Calculated properties

r²SCAN gives orthorhombic Zn5Ba (Pnma, #62) a mean Bader basin volume (Ba) of 27.3 Å³ and a mean Bader basin volume (Zn) of 18.1 Å³.